Simulation summary

Mn₂As (R-3m) by r²SCAN -> calculated bandgap energy 0.0 eV
BaZnS2 (P3121), (10-10) surface by r²SCAN -> surface energy σ 0.6 J m-2
AlMgNaB₂₆C₆N₂₀ (P3) by HSE -> calculated bandgap energy 0.7 eV
La2CrRuO6 (P21/c), neutral O vacancy by r²SCAN -> change in net spin moment caused by a single vacancy 0.00 μB